Calculated properties

rev-vdW-DF2 predicts that interstitial H beneath the Si-terminated C49-TiSi₂(021) surface (axes a < c < b, 1.2 H atoms/nm², most stable site up to 2.37 Å deep) (remark: the real surface would probably be partly covered by its own adatoms) has a lowest of three vibrational eigenfrequencies with only the H atom free to move of 503 cm⁻¹, a wavenumber ν̃ of the second highest of three localised hydrogen vibrations in a static lattice of 1107 cm⁻¹ and a frozen-host frequency of the hardest of the three vibrational modes of the hydrogen atom of 1189 cm⁻¹. rev-vdW-DF2 gives an ordered monolayer of the thiol C6HF5S (R-SH → RS* + H*, R = pentafluorophenyl, H* on a surface anion) on bare AlN(10-10) (2.59 molecules per nm², 2 per cell) (remark: not checked against measurements) a reaction energy per molecule relative to the uncoated surface and gas-phase molecules (negative = favorable) of -3.52 eV and an area-normalised energy of reaction between the uncoated substrate and the vapour (negative when exothermic) of -9.1 eV/nm².